First-principles data

* bare W(110), reaction C2F3O* + H2O → C2HF3O + OH* at a full inhibitor layer of CF3COOH (bound by CF3COOH → C2OF3* + O* + ½ H2; 3.4 per nm²), 1.48 nm² cell, gas at 10 Pa: transition-state theory on rev-vdW-DF2//r2SCAN+rVV10 (remark: r2SCAN+rVV10 missed its lab check on layers' densities and losses; the loss may only thin the layer) log10 of the net rate per site in s⁻¹ at 150 °C, ignoring competing reactions -1.2, log10 of the net rate per site in s⁻¹ at 250 °C, ignoring competing reactions -0.2, log10 of the net rate per site in s⁻¹ at 350 °C, ignoring competing reactions -0.1, log10 of the net rate per site in s⁻¹ at 450 °C, ignoring competing reactions 0.0
* TiN (100), bare, reaction Mo(MeCp)(CO)2(NO) → O* + C8H7MoNO2* (Mo(MeCp)(CO)2(NO) = dicarbonyl(methylcyclopentadienyl)(nitrosyl)molybdenum) at a full inhibitor layer of aniline (bound by aniline → C6H6N* + ½ H2; 4.5 per nm²), less one molecule per cell,, 1.78 nm² surface unit cell, gas-phase pressure of 10 Pa: transition-state theory on optB88-vdW//r2SCAN+rVV10 (remark: not checked against measurements; from a constrained structure, not a true saddle; its electronic state is in doubt; other bonds change too; the top may be a constrained point on the way into the layer; with estimated vibrations) log10 of the net rate per site in s⁻¹ at 150 °C, ignoring competing reactions 1.2, log10 of the net rate per site in s⁻¹ at 250 °C, ignoring competing reactions 0.5, log10 of the net rate per site in s⁻¹ at 350 °C, ignoring competing reactions 0.2
* bare (0001) face of ruthenium, reaction HfCp(NMe2)3 → C11H22HfN3* + H* (by C-H scission; HfCp(NMe2)3 = (cyclopentadienyl)tris(dimethylamido)hafnium) at a full inhibitor layer of butyl(dimethylamino)dimethylsilane (bound by SiMe2(nBu)(NMe2) → SiC8H20N* + ½ H2; 1.9 per nm²), less one molecule per cell,, 1.57 nm² surface unit cell, gas-phase pressure of 10 Pa: transition-state theory on optB88-vdW//r2SCAN+rVV10 (remark: not checked against measurements; an unconfirmed saddle; the inhibitors move aside, over an unknown barrier; with estimated vibrations) Arrhenius activation energy E<sub>a</sub> with the adsorbed state as initial state, T = 250 °C 0.45 eV, log10(k/s⁻¹) from the adsorbed state at 250 °C 8.8, lg(k<sub>rev</sub>/s⁻¹), T = 250 °C 5.7, log10 of the fraction of impinging molecules that react at 250 °C 0.0
* amorphous HfO<sub>2</sub> with 6.7 OH/nm², reaction O-H* + HfCp(NMe2)3 → O-Hf(C5H5)(NMe2)2* + HNMe2 (HfCp(NMe2)3 = (cyclopentadienyl)tris(dimethylamido)hafnium) at a full inhibitor layer of benzotriazole (bound by benzotriazole + OH* → C6H4N3* + H2O; 4.2 per nm²), 1.19 nm² surface unit cell, gas-phase pressure of 10 Pa: transition-state theory on HSE06-D3(BJ)//r2SCAN+rVV10 (remark: not checked against measurements; a surface atom is drawn up, over an unknown barrier; from a constrained structure, not a true saddle; one patch of a glass that a learned potential made; the final products' energy is unknown; with estimated vibrations) log10 of the net rate per site in s⁻¹ at 150 °C, ignoring competing reactions -52.6, log10 of the net rate per site in s⁻¹ at 250 °C, ignoring competing reactions -43.9, log10 of the net rate per site in s⁻¹ at 350 °C, ignoring competing reactions -38.0
* dehydrated a-SiO<sub>2</sub> (1.4 free OH nm⁻², strained and exposed Si), reaction [C6H5N]H* + Ru(EtCp)2 → [C6H5N]Ru(EtCp)* + EtCpH (Ru(EtCp)2 = bis(ethylcyclopentadienyl)ruthenium) at a full inhibitor layer of aniline (bound by aniline → C6H6N* + H*; 1.4 per nm²), less one molecule per cell,, 1.45 nm² surface unit cell, gas-phase pressure of 10 Pa: transition-state theory on ωB97M-V//r2SCAN+rVV10 (remark: not checked against measurements; crowded by its periodic images; one patch of a glass that a learned potential made; the slab has a lower form; with estimated vibrations) log10(k/s⁻¹) from the adsorbed state at 250 °C -20.7
* bare (111) face of copper, reaction Ru(tmm)(CO)3 → Ru(tmm)(CO)2* + CO* (Ru(tmm)(CO)3 = tricarbonyl(trimethylenemethane)ruthenium) at a full inhibitor layer of imidazole (bound by imidazole → C3H3N2* + ½ H2; 6.1 per nm²), 1.48 nm² surface unit cell, gas-phase pressure of 10 Pa: transition-state theory on optB88-vdW//r2SCAN+rVV10 (remark: not checked against measurements; a higher saddle may lie on the way; a surface atom is drawn up, over an unknown barrier; from a constrained structure, not a true saddle; with estimated vibrations) Arrhenius activation energy E<sub>a</sub> with the adsorbed state as initial state, T = 250 °C 2.45 eV, log10(k/s⁻¹) from the adsorbed state at 250 °C -11.0, log10 of the forward rate per site in s⁻¹ at 250 °C, ignoring the reverse reaction -20.0